DFT results

Crystal	Symmetry	Functional	Result	experimental value
C<sub>16</sub>H<sub>16</sub>N<sub>2</sub>	P2<sub>1</sub>/c, no. 14	r2SCAN+rVV10 shifted to the HSE06 gap	RI (long-wavelength limit) 1.89; ε<sub>∞</sub> 3.58; refractive index at 589 nm 2.04; long-wavelength Δn 0.572; birefringence at 589 nm 0.801; Abbe number V<sub>d</sub> 6.2	-
Ca<sub>7</sub>SnN<sub>6</sub>	Ibam, no. 72	r2SCAN shifted to the HSE06 gap	RI (long-wavelength limit) 2.34; ε<sub>∞</sub> 5.48; refractive index at 589 nm 2.54; long-wavelength Δn 0.101; birefringence at 589 nm 0.123; lowest photon energy with direct absorption coefficient α<sub>dir</sub> ≥ 1 μm⁻¹ 2.37 eV	-
Sc<sub>3</sub>SnS<sub>6</sub>	R-3, no. 148	r2SCAN shifted to the HSE06 gap	RI (long-wavelength limit) 2.93; ε<sub>∞</sub> 8.61; refractive index at 589 nm 3.13; long-wavelength Δn 0.279; birefringence at 589 nm 0.599; lowest photon energy with direct absorption coefficient α<sub>dir</sub> ≥ 1 μm⁻¹ 1.02 eV	-
Y<sub>2</sub>NiMnO<sub>6</sub>	C2/m, no. 12	r2SCAN+U shifted to the HSE06 gap	RI (long-wavelength limit) 2.31; ε<sub>∞</sub> 5.34; refractive index at 589 nm 2.45; long-wavelength Δn 0.045; birefringence at 589 nm 0.047; Abbe number V<sub>d</sub> 11	-
Cs<sub>2</sub>GaP<sub>3</sub>O<sub>10</sub>	P2<sub>1</sub>/c, no. 14	r2SCAN shifted to the HSE06 gap	RI (long-wavelength limit) 1.57; ε<sub>∞</sub> 2.47; refractive index at 589 nm 1.58; long-wavelength Δn 0.008; birefringence at 589 nm 0.008; Abbe number V<sub>d</sub> 76	-
CaB<sub>2</sub>Se<sub>6</sub>	Cmce, no. 64	r2SCAN+rVV10 shifted to the HSE06 gap	RI (long-wavelength limit) 2.49; ε<sub>∞</sub> 6.20; refractive index at 589 nm 2.69; long-wavelength Δn 0.274; birefringence at 589 nm 0.345; lowest photon energy with direct absorption coefficient α<sub>dir</sub> ≥ 1 μm⁻¹ 2.63 eV	-
C8H5Mn2NO8	P-1	r2SCAN+rVV10 shifted to the HSE06 gap	RI (long-wavelength limit) 1.78; ε<sub>∞</sub> 3.16; refractive index at 589 nm 1.84; long-wavelength Δn 0.279; birefringence at 589 nm 0.324; lowest photon energy with direct absorption coefficient α<sub>dir</sub> ≥ 1 μm⁻¹ 2.29 eV	-
BaLa<sub>2</sub>PtTe<sub>5</sub>	P4/mbm, no. 127	r2SCAN+rVV10 shifted to the HSE06 gap	RI (long-wavelength limit) 3.30; ε<sub>∞</sub> 10.9; refractive index at 589 nm 3.68; long-wavelength Δn 0.232; birefringence at 589 nm 0.510; lowest photon energy with direct absorption coefficient α<sub>dir</sub> ≥ 1 μm⁻¹ 1.31 eV	-
Ni<sub>2</sub>Co<sub>3</sub>Te<sub>3</sub>O<sub>16</sub>	Cm, no. 8	r2SCAN+U shifted to the HSE06 gap	RI (long-wavelength limit) 2.37; ε<sub>∞</sub> 5.61; refractive index at 589 nm 2.77; long-wavelength Δn 0.285; birefringence at 589 nm 0.755; lowest photon energy with direct absorption coefficient α<sub>dir</sub> ≥ 1 μm⁻¹ 1.49 eV	-
MgNpS<sub>3</sub>	P2<sub>1</sub>/m, no. 11	r2SCAN shifted to the HSE06 gap	RI (long-wavelength limit) 2.95; ε<sub>∞</sub> 8.69; refractive index at 589 nm 2.83; long-wavelength Δn 0.423; birefringence at 589 nm 0.495; lowest photon energy with direct absorption coefficient α<sub>dir</sub> ≥ 1 μm⁻¹ 1.24 eV	-
Pb5V3O12Cl	P63/m	r2SCAN shifted to the HSE06 gap	RI (long-wavelength limit) 2.21; ε<sub>∞</sub> 4.87; refractive index at 589 nm 2.29; long-wavelength Δn 0.013; birefringence at 589 nm 0.022; Abbe number V<sub>d</sub> 21	refractive index = 2.42 (vanadinite, at 589 nm, single listed index of anisotropic mineral), size of the birefringence = 0.066 (vanadinite, at 589 nm, uniaxial negative)
ordered Cs<sub>0.5</sub>Rb<sub>1.5</sub>CdGe	Pm, no. 6	r2SCAN shifted to the HSE06 gap	RI (long-wavelength limit) 3.14; ε<sub>∞</sub> 9.87; refractive index at 589 nm 3.64; long-wavelength Δn 0.583; birefringence at 589 nm 1.488; lowest photon energy with direct absorption coefficient α<sub>dir</sub> ≥ 1 μm⁻¹ 0.80 eV	-
β-MnS	-	r2SCAN shifted to the HSE06 gap	RI (long-wavelength limit) 2.31; ε<sub>∞</sub> 5.34; refractive index at 589 nm 2.43; Abbe number V<sub>d</sub> 14; lowest photon energy with direct absorption coefficient α<sub>dir</sub> ≥ 1 μm⁻¹ 3.68 eV; theoretical offset of the absorption onset above the band gap 0.32 eV	MnS (alabandite, Fm-3m): refractive index = 2.7 (at 671 nm); MnS (α, Fm-3m): electronic permittivity = 6.2
ordered CsI<sub>0.5</sub>Br<sub>0.5</sub>	R-3m, no. 166	r2SCAN shifted to the HSE06 gap with spin–orbit coupling	RI (long-wavelength limit) 1.67; ε<sub>∞</sub> 2.78; refractive index at 589 nm 1.70; long-wavelength Δn 0.003; birefringence at 589 nm 0.004; Abbe number V<sub>d</sub> 30	-
tetragonal PbVO<sub>3</sub>	-	r2SCAN+U shifted to the HSE06 gap	RI (long-wavelength limit) 2.24; ε<sub>∞</sub> 5.02; refractive index at 589 nm 2.32; long-wavelength Δn 0.141; birefringence at 589 nm 0.151; Abbe number V<sub>d</sub> 22	-
CsNaTiSe<sub>3</sub>	Cmcm, no. 63	r2SCAN+rVV10 shifted to the HSE06 gap	RI (long-wavelength limit) 2.39; ε<sub>∞</sub> 5.72; refractive index at 589 nm 2.89; long-wavelength Δn 0.270; birefringence at 589 nm 0.791; lowest photon energy with direct absorption coefficient α<sub>dir</sub> ≥ 1 μm⁻¹ 2.17 eV	-
RbTbGeBr<sub>6</sub>	P312, no. 149	r2SCAN+rVV10 shifted to the HSE06 gap	RI (long-wavelength limit) 1.92; ε<sub>∞</sub> 3.68; refractive index at 589 nm 1.99; long-wavelength Δn 0.043; birefringence at 589 nm 0.057; Abbe number V<sub>d</sub> 18	-
Rb<sub>3</sub>Bi<sub>5</sub>Cu<sub>2</sub>S<sub>10</sub>	Pnnm, no. 58	r2SCAN shifted to the HSE06 gap with spin–orbit coupling	RI (long-wavelength limit) 3.03; ε<sub>∞</sub> 9.19; refractive index at 589 nm 3.73; long-wavelength Δn 0.223; birefringence at 589 nm 0.382; lowest photon energy with direct absorption coefficient α<sub>dir</sub> ≥ 1 μm⁻¹ 1.15 eV	-
Bi<sub>2</sub>MgVO<sub>6</sub>	P2<sub>1</sub>/c, no. 14	r2SCAN+U shifted to the HSE06 gap	RI (long-wavelength limit) 2.43; ε<sub>∞</sub> 5.90; refractive index at 589 nm 2.56; long-wavelength Δn 0.110; birefringence at 589 nm 0.135; lowest photon energy with direct absorption coefficient α<sub>dir</sub> ≥ 1 μm⁻¹ 2.75 eV	-
C<sub>18</sub>H<sub>11</sub>ClN<sub>2</sub>S	P-1, no. 2	r2SCAN+rVV10 shifted to the HSE06 gap	RI (long-wavelength limit) 1.88; ε<sub>∞</sub> 3.55; refractive index at 589 nm 1.95; long-wavelength Δn 0.379; birefringence at 589 nm 0.445; Abbe number V<sub>d</sub> 16	-
LaNiO$_{6}$SrTa	Cm, monoclinic	r2SCAN+U shifted to the HSE06 gap	RI (long-wavelength limit) 2.10; ε<sub>∞</sub> 4.42; refractive index at 589 nm 2.15; long-wavelength Δn 0.048; birefringence at 589 nm 0.051; Abbe number V<sub>d</sub> 32	-
FeGeMoO<sub>6</sub>	P4<sub>2</sub>nm, no. 102	r2SCAN+U shifted to the HSE06 gap	RI (long-wavelength limit) 2.48; ε<sub>∞</sub> 6.15; refractive index at 589 nm 2.74; long-wavelength Δn 0.126; birefringence at 589 nm 0.148; lowest photon energy with direct absorption coefficient α<sub>dir</sub> ≥ 1 μm⁻¹ 2.41 eV	-
Tl<sub>2</sub>PrYSe<sub>4</sub>	P2/m, no. 10	r2SCAN+rVV10 shifted to the HSE06 gap	RI (long-wavelength limit) 2.72; ε<sub>∞</sub> 7.41; refractive index at 589 nm 2.99; long-wavelength Δn 0.066; birefringence at 589 nm 0.086; lowest photon energy with direct absorption coefficient α<sub>dir</sub> ≥ 1 μm⁻¹ 2.69 eV	-
Li3Cr4O8	R-3m	r2SCAN+U shifted to the HSE06 gap	RI (long-wavelength limit) 2.22; ε<sub>∞</sub> 4.91; refractive index at 589 nm 3.02; long-wavelength Δn 0.421; birefringence at 589 nm 1.757; lowest photon energy with direct absorption coefficient α<sub>dir</sub> ≥ 1 μm⁻¹ 2.05 eV	-